First-principles data

* perovskite SrZrO3 with 2 N for O and 1 O vacancy in 8 formula units, lowest arrangement found, stress-free, space group P1: r2SCAN+rVV10 (remark: not checked against measurements) VBM N fraction 0.51, VBM O fraction 0.36, VBM Sr fraction 0.07, VBM Zr fraction 0.06, relative contribution of Zr orbitals to the CB edge 0.44, relative contribution of Sr orbitals to the CB edge 0.24